DFT results

With r²SCAN, we obtain for tetragonal LuSiGeNbO8 [I-4m2] an enthalpy of formation of -2.85 eV/atom.